{"compound": "the reactant complex of the gas-phase protolysis PtCl2(CO)2 + (CH3)2NNH2 → Pt(CH3N(CH3)NH)Cl(CO)2 + HCl", "system": "singlet", "method": "r²SCAN-D4//ωB97X-D3(BJ)", "remark": "not checked against measurements", "H_rel (298 K, separated reactants as zero) [kJ/mol]": -39.1}
{"compound": "reaction Ru(C6H6)(chd)* → Ru(cyclo[CCHCHCHCHCH])(chd)* + H* on Ru(10-15) precovered with 5.9 O per nm²", "system": "1.69 nm² cell, chd: 1,3-cyclohexadiene", "method": "harmonic transition-state theory on optB88-vdW//rev-vdW-DF2", "remark": "the same calculation in rev-vdW-DF2 missed its lab check on clean surfaces' barriers; the layer rearranges into a higher form than its reference, and a lower one may exist; the search may have missed a lower arrangement of the layer; may be too fast, as any rise to the separated fragments isn't counted", "log10 of the reactive sticking coefficient at 300 °C, neglecting site blocking by the layer": 0.0}
{"compound": "Ga vacancy (V_Ga) near the Al₂O₃/Ga-terminated GaAs(001) interface", "system": "9.0 Å into the GaAs from interface 2, the lower cation-terminated (001) face of GaAs against Al2O3, at a site bonded to 4 As", "method": "HSE06", "remark": "one site in one model; a metastable level; the defect moves or rebonds away from this site; not converged with the cell's size; this method missed its lab check; includes rebonding", "defect level above the GaAs VBM for a change of charge from 0 to -1 with atoms frozen in the initial-state geometry [eV]": 1.19, "Franck-Condon shift in the final state of the 0 → -1 charge transition [eV]": 1.09, "1D configuration coordinate offset ΔQ, charge states 0/-1 [amu^½ Å]": 18.4}
{"compound": "reaction Rh(acac)(cod)* → Rh(acac)* + cod* on Rh(211) precovered with 7.3 CO per nm²", "system": "1.78 nm² cell, acac: acetylacetonate, cod: 1,5-cyclooctadiene", "method": "RPBE//rev-vdW-DF2", "remark": "the clean surface was searched harder than the layer; DFT didn't follow the whole path; it binds differently on the clean surface", "change in apparent activation energy relative to the clean surface, both measured from the gas phase [eV]": 5.53}